DFT results

We ran scalar-relativistic r2SCAN on an isolated system of one neutral silver atom and one neutral thallium atom (pair energy minus the sum of the isolated-atom energies, lowest state found) (remark: not checked against measurements; lacks spin-orbit coupling, which matters here) and found that its pair potential V(r) at r = 1.2 Å is 136.1 eV, its pair potential V(r) at r = 1.3 Å is 89.52 eV, its pair potential V(r) at r = 1.4 Å is 58.59 eV, its pair potential V(r) at r = 1.5 Å is 37.80 eV, its pair potential V(r) at r = 1.6 Å is 24.21 eV and its pair potential V(r) at r = 1.8 Å is 8.957 eV.
We ran scalar-relativistic PBE0 on an isolated pair of neutral Li and Pd atoms (lowest electronic state found, relative to the separate atoms) (remark: not checked against measurements) and found that its pair potential V(r) at r = 0.35 Å is 818.4 eV, its pair potential V(r) at r = 0.4 Å is 572.9 eV, its pair potential V(r) at r = 0.45 Å is 410.1 eV, its pair potential V(r) at r = 0.5 Å is 300.2 eV, its pair potential V(r) at r = 0.6 Å is 170.6 eV and its pair potential V(r) at r = 0.7 Å is 102.1 eV.
When an isolated system of one neutral titanium atom and one neutral selenium atom (pair energy minus the sum of the isolated-atom energies, lowest state found) is calculated with scalar-relativistic MP2 (remark: not checked against measurements), the pair potential V(r) at r = 1.3 Å is 29.50 eV, the pair potential V(r) at r = 1.4 Å is 17.83 eV, the pair potential V(r) at r = 1.5 Å is 9.713 eV, the pair potential V(r) at r = 1.6 Å is 4.332 eV, the pair potential V(r) at r = 1.8 Å is -1.311 eV and the pair potential V(r) at r = 2 Å is -3.329 eV.
We ran scalar-relativistic CCSD(T) on an isolated system of one neutral ruthenium atom and one neutral iridium atom (pair energy minus the sum of the isolated-atom energies, lowest state found) (remark: not checked against measurements; lacks spin-orbit coupling, which matters here) and found that its pair potential V(r) at r = 1.8 Å is 0.029 eV.
We ran scalar-relativistic CCSD(T) on an isolated pair of neutral Li and Cr atoms (lowest electronic state found, relative to the separate atoms) (remark: not checked against measurements) and found that its pair potential V(r) at r = 0.3 Å is 700.5 eV, its pair potential V(r) at r = 0.35 Å is 477.5 eV, its pair potential V(r) at r = 0.4 Å is 336.8 eV, its pair potential V(r) at r = 0.45 Å is 245.5 eV, its pair potential V(r) at r = 0.5 Å is 184.2 eV and its pair potential V(r) at r = 0.6 Å is 110.5 eV.
We ran scalar-relativistic CCSD(T) on an isolated system of one neutral cesium atom and one neutral hafnium atom (pair energy minus the sum of the isolated-atom energies, lowest state found) (remark: not checked against measurements; lacks spin-orbit coupling, which matters here) and found that its pair potential V(r) at r = 2 Å is 7.764 eV, its pair potential V(r) at r = 2.4 Å is 1.760 eV, its pair potential V(r) at r = 2.6 Å is 0.793 eV, its pair potential V(r) at r = 2.8 Å is 0.300 eV and its pair potential V(r) at r = 3 Å is 0.045 eV.
When an isolated system of one neutral titanium atom and one neutral rhenium atom (pair energy minus the sum of the isolated-atom energies, lowest state found) is calculated with scalar-relativistic PBE0 (remark: not checked against measurements; lacks spin-orbit coupling, which matters here), the pair potential V(r) at r = 1.6 Å is 0.800 eV, the pair potential V(r) at r = 1.8 Å is -2.030 eV and the pair potential V(r) at r = 2 Å is -2.520 eV.
We ran scalar-relativistic r2SCAN on an isolated pair of neutral Cr and I atoms (lowest electronic state found, relative to the separate atoms) (remark: not checked against measurements) and found that its pair potential V(r) at r = 0.7 Å is 643.0 eV, its pair potential V(r) at r = 0.8 Å is 404.0 eV, its pair potential V(r) at r = 0.9 Å is 264.1 eV, its pair potential V(r) at r = 1 Å is 174.0 eV, its pair potential V(r) at r = 1.1 Å is 114.0 eV and its pair potential V(r) at r = 1.2 Å is 75.19 eV.